Si monovacancy near the interface between SiO₂ and Si(111), depth 3.8 Å in Si (interface 2), site coordinated by 4 Si
functional: TASK
remark: one site in one model; shallow levels aren't counted; the defect moves or rebonds away from this site; a nearby site is lower; a lower state of another sort isn't counted; includes a wider rearrangement of the stack
equilibrium trap charge state with EF at Ev of Si: 2 e
thermodynamically stable charge state for EF at the Si CBM: -2 e

a Si vacancy with added 3 H near the interface of HfO2/SiO2 on Si(001), 3.0 Å into the Si from interface 1, the upper (001) face of Si against SiO2
functional: hybrid DFT (HSE06)
remark: one site in one model; shallow levels aren't counted
equilibrium trap charge state with EF at Ev of Si: 1 e
thermodynamically stable charge state for EF at the Si CBM: -1 e

H interstitial close to the Si(001)/Al₂O₃ interface, 0.2 Å into the amorphous Al2O3 from interface 1, the upper (001) face of Si against Al2O3, bonded to 1 O at charge +1, bonded to 1 Si at charge -1
functional: hybrid DFT (HSE06)
remark: one site in one model; shallow levels aren't counted; includes a wider rearrangement of the stack; its depth differs with its charge
equilibrium trap charge state with EF at Ev of Si: 1 e
thermodynamically stable charge state for EF at the Si CBM: -1 e

hydrogen–oxygen-vacancy complex in the vicinity of the Si(001)–Si₄O₅N₂ interface, in the amorphous Si₄O₅N₂, 0.6 Å away from interface 1
functional: hybrid DFT (HSE06)
remark: one site in one model; shallow levels aren't counted
equilibrium trap charge state with EF at Ev of Si: 1 e
thermodynamically stable charge state for EF at the Si CBM: -1 e

platinum on the silicon site near the Si₃N₄/silicon(001) interface, 3.9 Å deep in Si, measured from interface 1
functional: HISS
remark: one site in one model; shallow levels aren't counted
equilibrium trap charge state with EF at Ev of Si: 1 e
thermodynamically stable charge state for EF at the Si CBM: -1 e

boron replacing a dangling-bond silicon atom back-bonded to three silicon atoms close to the Si(001)–Si₂N₂O interface, 1.0 Å deep in Si, measured from interface 2
functional: DFT (r2SCAN)
remark: one site in one model; shallow levels aren't counted
equilibrium trap charge state with EF at Ev of Si: 0.00 e
thermodynamically stable charge state for EF at the Si CBM: -1 e

interstitial H near the interface of ZrO₂/SiO₂ on Si(001), 0.7 Å into the amorphous SiO2 from interface 1, the upper (001) face of Si against SiO2, bonded to 2 Si at charge +1, bonded to 1 Zr at charge -1
functional: hybrid DFT (HSE06)
remark: one site in one model; shallow levels aren't counted; its depth differs with its charge
equilibrium trap charge state with EF at Ev of Si: 1 e
thermodynamically stable charge state for EF at the Si CBM: -1 e

O vacancy with added 2 H near the interface of Hf0.5Zr0.5O2/SiO2 on Si(001), interface 2 (first one between SiO₂ and Hf₀.₅Zr₀.₅O₂), 0.1 Å into a-Hf₀.₅Zr₀.₅O₂
functional: HISS
remark: one site in one model; shallow levels aren't counted; includes a wider rearrangement of the stack
equilibrium trap charge state with EF at Ev of Si: 2 e
thermodynamically stable charge state for EF at the Si CBM: 0.00 e